Calculated properties

We ran r²SCAN on Ti_{i}[0] in trigonal Rb2LiTiCl6 in P-3m1 (supercell of 30 atoms) and found that its largest displacement of a host atom is 2.490 Å. We ran r²SCAN on O_{i}[0] in tetragonal Ru3CuAl4 in P4/mmm (supercell of 32 atoms) and found that its largest displacement of a host atom is 0.228 Å. We ran r²SCAN on C_{i}[0] in tetragonal Ta8Mo in I4/mmm (supercell of 27 atoms) and found that its largest displacement of a host atom is 0.388 Å. When H_{i}[0] in tetragonal BeH2 in I-42d (supercell of 48 atoms) is calculated with r²SCAN, the largest displacement of a host atom is 0.516 Å. When O_{i}[0] in tetragonal CsMg4Bi3 in P4/mmm (supercell of 32 atoms) is calculated with r²SCAN, the largest displacement of a host atom is 0.816 Å. We ran r2SCAN+D3(BJ) on a neutral Sn interstitial in Sn2Se3 in R-3m (35-atom cell) and found that its largest displacement of a host atom is 0.394 Å. We ran r²SCAN on Se_{i}[0] in monoclinic MgSc5Se6 in C2/m (supercell of 36 atoms) and found that its largest displacement of a host atom is 0.910 Å. When O_{i}[0] in cubic MnCu3Te4 in P-43m (supercell of 32 atoms) is calculated with r²SCAN, the largest displacement of a host atom is 0.107 Å. We ran r²SCAN on a neutral Sn vacancy (site 1 of 6) in Sn6Ge9Si in Cm (32-atom cell) and found that its largest displacement of a host atom is 2.400 Å. We ran GGA-PBEsol on B_{i}[0] in orthorhombic UFe2B6 in Immm (supercell of 27 atoms) and found that its largest displacement of a host atom is 0.509 Å. We ran rVV10 on S_{i}[0] in monoclinic Hf2Zr2VS10 in C2/m (supercell of 30 atoms) and found that its largest displacement of a host atom is 1.182 Å. We ran r²SCAN on Sn_{i}[0] in tetragonal SrMgAlSn2 in I-4m2 (supercell of 45 atoms) and found that its largest displacement of a host atom is 1.427 Å. When Se_{i}[0] in trigonal Zr2SnPtSe8 in P3m1 (supercell of 36 atoms) is calculated with r2SCAN+D3(BJ), the largest displacement of a host atom is 1.165 Å. We ran r²SCAN on a neutral Ni interstitial in Co5NiSe8 in I-4m2 (28-atom cell) and found that its largest displacement of a host atom is 0.200 Å. We ran r²SCAN on Li_{i}[0] in trigonal CdZn2S2Te in P3m1 (supercell of 24 atoms) and found that its largest displacement of a host atom is 0.136 Å. We ran r²SCAN on P_{Ru}[0] in monoclinic CoRuP2 in P2_1/m (supercell of 32 atoms) and found that its largest displacement of a host atom is 0.281 Å. When V_{Se}[0] in tetragonal YSeF in P4/nmm (supercell of 24 atoms) is calculated with r²SCAN, the largest displacement of a host atom is 0.056 Å. When O_{i}[0] in orthorhombic PdAu3 in Pmm2 (supercell of 32 atoms) is calculated with r²SCAN, the largest displacement of a host atom is 0.280 Å. We ran r²SCAN on H_{i}[0] in trigonal RbCoO6I in P312 (supercell of 27 atoms) and found that its largest displacement of a host atom is 0.199 Å. We ran r²SCAN on H_{i}[0] in triclinic SrPtAu11 in P-1 (supercell of 26 atoms) and found that its largest displacement of a host atom is 0.401 Å. When C_{i}[0] in tetragonal CaMgCu in P4/nmm (supercell of 48 atoms) is calculated with r²SCAN, the largest displacement of a host atom is 0.151 Å. We ran r²SCAN on Hf_{i}[0] in hexagonal Hf5In3 in P6_3/mcm (supercell of 32 atoms) and found that its largest displacement of a host atom is 1.880 Å. When a neutral H interstitial in Y2TaNbSi2 in P-4m2 (24-atom cell) is calculated with r²SCAN, the largest displacement of a host atom is 0.062 Å. When Pt_{i}[0] in trigonal Y3PtAuAgIn3 in P3 (supercell of 27 atoms) is calculated with r²SCAN, the largest displacement of a host atom is 0.498 Å.